DFT results

orthorhombic ZrFeOs₂B₂ (Cmmm) was studied in r²SCAN (remark: doubtful: it includes the strain energy of another functional's geometry), where its formation energy referenced to the P6/mmm phases of ZrFe₃B₂ and ZrOs₃B₂ equals -67.81 meV atom⁻¹.